| compound | symmetry | system | theory | remark | principal ⁶⁷Zn hyperfine value (smallest in size) [MHz] | principal ⁶⁷Zn hyperfine value (middle in size) [MHz] | principal ⁶⁷Zn hyperfine value (largest in size) [MHz] |
|---|---|---|---|---|---|---|---|
| rutile stannic oxide | P4<sub>2</sub>/mnm | complex formed by a substitutional N impurity at the O site and a substitutional Zn impurity at the Sn site, charge 0, spin 1/2, about C1 symmetry, nucleus: Zn with 5 O at 1.92 to 2.22 Å, part of the defect, 2.46 Å from the atom with the most spin | DFT-HSE06 | the isotropic part lacks core polarization | -7.77 | -9.82 | -14.3 |